Calculated properties

compound & space group & system & functional & DOS within ~0.4 eV of E_F [states/eV per atom] \\
\hline
Ru4Cu3O12 & Im-3 & Sn substituting for Ru, 12.5% Sn & DFT (PBEsol) & 0.654 \\
S4Sn3Te4Ti & C2, no. 5 & substitutional Bi on the Sn site (BiSn) (next to 2 S and 4 Te), 1/6 substitution & mBEEF & 0.312 \\